Simulation summary

amorphous SiO$_2$ surface model (OH coverage = 4.1 nm⁻²), band of the scissor of CH2 bonded to C and N (mixed with the antisymmetric deformation of CH3 bonded to C; the higher in wavenumber of 2 such; one mode per cell) at the reacting site before the step O-H* + (O)2Hf(NEtMe)2* → (O)3Hf(NEtMe)* + HNEtMe (earlier: Hf(NEtMe)4 binds at O-H and loses NEtMe as HNEtMe, then the grafted group loses NEtMe as HNEtMe to another O-H), computational cell 1.5 nm² in area
functional: rev-vdW-DF2
remark: such values missed their lab check in r2SCAN+rVV10; one small patch, and a learned potential made the glass
harmonic wavenumber: 1461 cm-1